Calculated properties

* Mg2SnSe4 (space group I-42m, tetragonal): r²SCAN volume 28.9 Å³ per atom